First-principles data

[HSE] HZO (space group Pc, #7), substitutional Ga on the Hf site adjacent to substitutional Sc on the Hf site, polar orthorhombic phase, Hf and Zr in alternate (001) planes, charge -1, spin 1/2, about C1 symmetry, nucleus: Sc with 7 O at 2.05 to 2.41 Å, part of the defect, 2.41 Å from the atom with the most spin (remark: transition-metal guests' couplings missed their lab check; this charge is never the stable one): a_iso(⁴⁵Sc) = -8.15 MHz, b(⁴⁵Sc) (where A∥ = a + 2b) = 0.71 MHz
[PBEsol on HSE06 geometries] w-aluminum nitride, substitutional B on the Al site adjacent to substitutional Sc on the Al site, charge -1, spin 1/2, about C1 symmetry, nucleus: Sc with 5 N at 2.08 to 2.86 Å, part of the defect and with the most spin (remark: transition-metal guests' couplings missed their lab check; the orbital term is left out, and may be large): a_iso(⁴⁵Sc) = 35.6 MHz, b(⁴⁵Sc) (where A∥ = a + 2b) = 16.6 MHz
[r²SCAN on HSE06 geometries] monoclinic hafnium oxide (space group P21/c, #14), substitutional Sc on the Hf site adjacent to an O-site vacancy, charge +2, spin 1/2, on the O site with 3 Hf at a mean 2.08 Å, about C1 symmetry, nucleus: Sc with 6 O at 2.04 to 2.17 Å, part of the defect, 2.17 Å from the atom with the most spin (remark: transition-metal guests' couplings missed their lab check): a_iso(⁴⁵Sc) = -14.3 MHz, b(⁴⁵Sc) (where A∥ = a + 2b) = 1.50 MHz
[HSE] hexagonal lanthanum oxide (space group P-3m1, #164), substitutional Sc on the La site, charge +1, spin 1/2, about Cs symmetry, nucleus: Sc with 4 O at 1.99 to 2.02 Å, part of the defect, 3.15 Å from the atom with the most spin (remark: transition-metal guests' couplings missed their lab check): a_iso(⁴⁵Sc) = -8.63 MHz, b(⁴⁵Sc) (where A∥ = a + 2b) = -0.39 MHz
[PBEsol on HSE06 geometries] monoclinic zirconia, substitutional Sc on the Zr site adjacent to substitutional Sc on the Zr site, charge -1, spin 1/2, about C1 symmetry, nucleus: Sc with 7 O at 2.06 to 2.27 Å, part of the defect, 2.15 Å from the atom with the most spin (remark: transition-metal guests' couplings missed their lab check; this charge is never the stable one): a_iso(⁴⁵Sc) = -10.2 MHz, b(⁴⁵Sc) (where A∥ = a + 2b) = 0.26 MHz
[HSE] 4H-silicon carbide, substitutional Cl on the C site adjacent to substitutional Sc on the Si site, 4H polytype, charge +1, spin 1/2, on the quasi-cubic site of C and the quasi-cubic site of Si, about Cs symmetry, nucleus: Sc with 4 C at 2.06 to 2.36 Å and 1 Cl at 2.49 Å, part of the defect, 4.11 Å from the atom with the most spin (remark: transition-metal guests' couplings missed their lab check): a_iso(⁴⁵Sc) = 0.12 MHz, b(⁴⁵Sc) (where A∥ = a + 2b) = 0.50 MHz